Computed values

Crystal & System & Method & Remark & Energy difference between the two domains (absolute value) [eV] \\
\hline
O-site vacancy at the (010)-plane 180° domain wall in Pca2₁ orthorhombic HfO2 & with the tetragonal pattern kept and the polar layers in register, at +1% biaxial strain across the polar axis, charge +2, defect at (0.25, 0.75, 0.25) of the non-polar parent's cell, 3-fold O site, one defect per 53 Å² of wall & PBEsol on r²SCAN+rVV10 geometries & not checked against measurements; uncorrected for its images' field, which can attract the wall & 0.019 \\
a vacancy of O at the 180° domain wall on (010) in polar orthorhombic (Pca21) Hf0.5Zr0.5O2 & with the tetragonal pattern kept and the polar layers in register, cations ordered in planes that alternate along c, at -1% biaxial strain across the polar axis, charge 0, defect at (0.25, 0.75, 0.25) of the non-polar parent's cell, 3-fold O site, one defect per 53 Å² of wall & LDA on r²SCAN+rVV10 geometries & not checked against measurements & 0.003 \\